the gas-phase dissociative electron attachment e⁻ + NbOBr3 → NbOBr2 + Br⁻ / B2GP-PLYP-D3(BJ)//ωB97X-D3(BJ) (remark: not checked against measurements) / thermochemical threshold energy at 0 K 0.73 eV
gas-phase dissociative ionization e⁻ + SiCl2(NEtMe) → SiCl2⁺ + NEtMe + 2 e⁻ / ωB97M-V//ωB97X-D3(BJ) (remark: not checked against measurements) / thermochemical threshold energy at 0 K 11.72 eV
gas-phase dissociative ionization e⁻ + Rh(EtCp)(C2H4) → Rh(EtCp)⁺ + C2H4 + 2 e⁻ / r2SCAN-D4//ωB97X-D3(BJ) (remark: not checked against measurements) / thermochemical threshold energy at 0 K 8.33 eV
the gas-phase dissociative electron attachment e⁻ + HfOCl → HfCl⁻ + O / PBE0-D3(BJ)//ωB97X-D3(BJ) (remark: not checked against measurements) / thermochemical threshold energy at 0 K 7.03 eV
electron-attachment-induced fragmentation of vapor-phase AlH$_2$(OSiH$_3$) into AlH(OSiH$_3$)⁻ and neutral H / CCSD(T)//ωB97X-D3(BJ) (remark: not checked against measurements) / thermochemical threshold energy at 0 K 2.23 eV
the gas-phase dissociative ionization e⁻ + AgCl(C2H4) → Ag(C2H4) + Cl⁺ + 2 e⁻ / r2SCAN-D4//ωB97X-D3(BJ) (remark: not checked against measurements) / thermochemical threshold energy at 0 K 17.37 eV
the gas-phase dissociative electron attachment e⁻ + Me2SO → CH3S(O)CH2⁻ + H, parent molecule: dimethyl sulfoxide / CCSD(T)//ωB97X-D3(BJ) (remark: not checked against measurements) / thermochemical threshold energy at 0 K 2.64 eV
Cl⁻ + WOCl$_3$(OH$_2$)⁺ ion-pair channel of gas-phase WOCl$_4$(OH$_2$) under electron impact / r2SCAN-D4//ωB97X-D3(BJ) (remark: not checked against measurements) / thermochemical threshold energy at 0 K 7.00 eV
gas-phase ion-pair formation e⁻ + Ta(NtBu)(NEt2) → Ta(NEt2)⁻ + NtBu⁺ (rearranged) + e⁻ / r2SCAN-D4//ωB97X-D3(BJ) (remark: not checked against measurements) / thermochemical threshold energy at 0 K 11.49 eV
gas-phase ion-pair formation e⁻ + Ru(acac)2(CO)2 → Ru(acac)2(CO)⁻ + CO⁺ + e⁻, acac: acetylacetonato / r2SCAN-D4//ωB97X-D3(BJ) (remark: not checked against measurements) / thermochemical threshold energy at 0 K 14.70 eV
dissociative electron ionisation of isolated C$_2$H$_5$I (products: CH$_2$I, CH$_3$⁺, 2 e⁻), parent molecule: iodoethane / ωB97M-V//ωB97X-D3(BJ) / thermochemical threshold energy at 0 K 13.56 eV
the gas-phase dissociative ionization e⁻ + CoI(CO)2 → CoI(CO) + CO⁺ + 2 e⁻ / ωB97M-V//ωB97X-D3(BJ) (remark: not checked against measurements) / thermochemical threshold energy at 0 K 15.08 eV
electron-induced loss of a singly charged fluorine cation from gas-phase CF$_3$CH$_2$CF$_3$ leaving neutral CF$_3$CH$_2$CF$_2$ and 2 free electrons, parent molecule: 1,1,1,3,3,3-hexafluoropropane / CCSD(T)//ωB97X-D3(BJ) / thermochemical threshold energy at 0 K 22.70 eV
the gas-phase dissociative electron attachment e⁻ + WF3(NH2) → WF2(NH2)⁻ + F / CCSD(T)//ωB97X-D3(BJ) (remark: not checked against measurements) / thermochemical threshold energy at 0 K 4.39 eV
reaction CF$_3$CH=CHF(g) + e⁻ → CF$_3$CCHF⁻(g) + H(g), parent molecule: (E)-1,3,3,3-tetrafluoropropene / CCSD(T)//ωB97X-D3(BJ) (remark: not checked against measurements) / thermochemical threshold energy at 0 K 2.33 eV
Cl-atom loss on electron ionization of gaseous BOCl$_2$ (products: BOCl⁺ + Cl + 2 e⁻) / r2SCAN-D4//ωB97X-D3(BJ) (remark: not checked against measurements) / thermochemical threshold energy at 0 K 13.55 eV
gas-phase ion-pair formation e⁻ + CrO2HEt → CrO2Et⁺ + H⁻ + e⁻ / r2SCAN-D4//ωB97X-D3(BJ) (remark: not checked against measurements) / thermochemical threshold energy at 0 K 10.55 eV
W(CO)$_3$⁻ + C$_6$H$_6$⁺ ion-pair channel of gas-phase W(C$_6$H$_6$)(CO)$_3$ under electron impact / B2GP-PLYP-D3(BJ)//ωB97X-D3(BJ) (remark: not checked against measurements) / thermochemical threshold energy at 0 K 10.84 eV
gas-phase dissociative electron attachment e⁻ + Y(EtCp)2 → Y(EtCp) + EtCp⁻ / B2GP-PLYP-D3(BJ)//ωB97X-D3(BJ) (remark: not checked against measurements; a ground state's spin is unsure) / thermochemical threshold energy at 0 K 2.50 eV
the gas-phase dissociative electron attachment e⁻ + GaF2Cl → GaFCl⁻ + F / r2SCAN-D4//ωB97X-D3(BJ) (remark: not checked against measurements) / thermochemical threshold energy at 0 K 2.20 eV
the gas-phase dissociative electron attachment e⁻ + ZrCl3(NHMe) → ZrCl3⁻ + NHMe / r2SCAN-D4//ωB97X-D3(BJ) (remark: not checked against measurements; a ground state's spin is unsure) / thermochemical threshold energy at 0 K 2.59 eV
gas-phase dissociative ionization e⁻ + IrCp(CO)(PH3) → IrCp(PH3) + CO⁺ + 2 e⁻ / B2GP-PLYP-D3(BJ)//ωB97X-D3(BJ) (remark: not checked against measurements) / thermochemical threshold energy at 0 K 17.41 eV
gas-phase dissociative electron attachment e⁻ + OMCTS → C8H23O4Si4⁻ (SMILES [CH2][Si]1(C)O[Si](C)(C)O[Si](C)(C)O[Si](C)(C)O1) + H, parent molecule: octamethylcyclotetrasiloxane / B2GP-PLYP-D3(BJ)//ωB97X-D3(BJ) (remark: not checked against measurements) / thermochemical threshold energy at 0 K 2.93 eV
dissociative electron ionisation of isolated SbCl$_3$(PH$_3$) (products: SbCl$_3$, PH$_3$⁺, 2 e⁻) / r2SCAN-D4//ωB97X-D3(BJ) (remark: not checked against measurements) / thermochemical threshold energy at 0 K 9.84 eV
gas-phase ion-pair formation e⁻ + InMe2(SiCl3) → InMe2⁺ + SiCl3⁻ + e⁻ / B2GP-PLYP-D3(BJ)//ωB97X-D3(BJ) (remark: not checked against measurements) / thermochemical threshold energy at 0 K 5.78 eV
gas-phase dissociative electron attachment e⁻ + MoO2Me → MoO2⁻ + CH3 / B2GP-PLYP-D3(BJ)//ωB97X-D3(BJ) (remark: not checked against measurements) / thermochemical threshold energy at 0 K 1.15 eV
gas-phase dissociative ionization e⁻ + WCp2H2 → WCpH2 + Cp⁺ + 2 e⁻ / PBE0-D3(BJ)//ωB97X-D3(BJ) (remark: not checked against measurements; a ground state's spin is unsure) / thermochemical threshold energy at 0 K 13.68 eV
gas-phase dissociative ionization e⁻ + styrene → Ph⁺ + C2H3 + 2 e⁻ / CCSD(T)//ωB97X-D3(BJ) / thermochemical threshold energy at 0 K 13.17 eV
gas-phase dissociative electron attachment e⁻ + BCl2(dmp) → BCl2 + dmp⁻, dmp: 3-dimethylaminopropyl / PBE0-D3(BJ)//ωB97X-D3(BJ) (remark: not checked against measurements) / thermochemical threshold energy at 0 K 5.36 eV
gas-phase dissociative ionization e⁻ + AlH2(NMe2) → AlH(NMe2)⁺ + H + 2 e⁻ / CCSD(T)//ωB97X-D3(BJ) (remark: not checked against measurements) / thermochemical threshold energy at 0 K 10.31 eV
gas-phase DI process e⁻ + GaCl(NH$_2$) → 2e⁻ + GaCl⁺ + NH$_2$ / CCSD(T)//ωB97X-D3(BJ) (remark: not checked against measurements) / thermochemical threshold energy at 0 K 11.30 eV
reaction InHF(g) + e⁻ → InH(g) + F⁻(g) / CCSD(T)//ωB97X-D3(BJ) (remark: not checked against measurements) / thermochemical threshold energy at 0 K 0.21 eV